Simulation summary

r2SCAN0 run on C12H16CdN2Se8 (C2/m) finished: theoretical bandgap energy = 2.58 eV